Simulation summary

Within DFT (PBEsol), fcc Cu Σ5 (210)[001] symmetric tilt GB with N on an interstitial site (one nitrogen atom for every 0.14 nm² of grain boundary, elongated normal to it at 0 K with transverse dimensions constrained, 30-site bicrystal of least width 3.6 Å, boundaries separated by 12 Å, strain based on the clean bicrystal's length, positive values tensile) (remark: not fully relaxed; a rearranged structure's, as it has already given way in part) is found to have a normal stress (at 45% strain) of 10.0 GPa.